Computed values

We ran DFT (PBEsol) on Mg$_{2}$KInS$_{4}$ in I-42m (remark: without LO-TO splitting) and found that its highest phonon wavenumber at q = 0 (without LO–TO splitting) is 334 cm⁻¹. When 1T-TaSe$_{2}$ in P-3m1 (+1.6% [11-20] uniaxial strain, lateral dimensions fixed) is calculated with rev-vdW-DF2 (remark: without LO-TO splitting), the highest phonon wavenumber at q = 0 (without LO–TO splitting) is 255 cm⁻¹. We ran DFT (r2SCAN) on NaLaRuH$_{6}$ in F-43m (remark: without LO-TO splitting) and found that its highest phonon wavenumber at q = 0 (without LO–TO splitting) is 1830 cm⁻¹. When SrAl2S4 in I422 (-0.8% biaxial strain in the (110) plane) is calculated with r2SCAN+D3(BJ) (remark: without LO-TO splitting), the highest phonon wavenumber at q = 0 (without LO–TO splitting) is 529 cm⁻¹. We ran PET-OMat-S (machine-learned potential) on ScB$_{3}$N$_{4}$ in P-4m2 (remark: without LO-TO splitting) and found that its highest phonon wavenumber at q = 0 (without LO–TO splitting) is 1092 cm⁻¹. When WRh in Pmma is calculated with vdW-DF3-opt1 (remark: without LO-TO splitting), the highest phonon wavenumber at q = 0 (without LO–TO splitting) is 223 cm⁻¹. When Ba$_{3}$Sr$_{3}$P$_{3}$ICl$_{2}$ in Cm (-3.6% biaxial strain parallel to (001), zero out-of-plane strain) is calculated with PET-OMat-S (machine-learned potential) (remark: without LO-TO splitting), the highest phonon wavenumber at q = 0 (without LO–TO splitting) is 261 cm⁻¹. We ran MACE-MPA-0 (machine-learned potential) on La5Nb2O12 in C2/m (remark: without LO-TO splitting) and found that its highest phonon wavenumber at q = 0 (without LO–TO splitting) is 615 cm⁻¹. When Hf$_{3}$N$_{4}$ in C2/m (ε$_{biax}$ = -0.75% in the (001) plane) is calculated with DFT (PBEsol) (remark: without LO-TO splitting), the highest phonon wavenumber at q = 0 (without LO–TO splitting) is 759 cm⁻¹. We ran DFT (PBEsol) on V$_{2}$WC$_{2}$ in R3m (remark: without LO-TO splitting) and found that its highest phonon wavenumber at q = 0 (without LO–TO splitting) is 715 cm⁻¹. When LN-type ZnTiO$_{3}$ is calculated with DFT (r2SCAN) (remark: without LO-TO splitting), the highest phonon wavenumber at q = 0 (without LO–TO splitting) is 783 cm⁻¹. When Na$_{4}$CuI$_{5}$ in Immm is calculated with DFT (PBEsol) (remark: without LO-TO splitting), the highest phonon wavenumber at q = 0 (without LO–TO splitting) is 178 cm⁻¹. We ran DFT (PBEsol) on wurtzite-stannite Cu$_{2}$CdSiS$_{4}$ (pressurized to 2.5 GPa) (remark: without LO-TO splitting) and found that its highest phonon wavenumber at q = 0 (without LO–TO splitting) is 529 cm⁻¹. We ran DFT (r2SCAN) on AlB$_{4}$N$_{4}$P in R3m (+3.6% shear deformation between [11-20] and [1-100]) (remark: without LO-TO splitting) and found that its highest phonon wavenumber at q = 0 (without LO–TO splitting) is 1153 cm⁻¹. When PtLiAgSb in F-43m is calculated with SevenNet-0 (machine-learned potential) (remark: without LO-TO splitting), the highest phonon wavenumber at q = 0 (without LO–TO splitting) is 272 cm⁻¹. When CdBi$_{2}$Te$_{2}$Se$_{2}$ in C2 (constrained to the CdIn$_{2}$Te$_{2}$Se$_{2}$ lattice) is calculated with PET-OMat-S (machine-learned potential) (remark: without LO-TO splitting), the highest phonon wavenumber at q = 0 (without LO–TO splitting) is 158 cm⁻¹.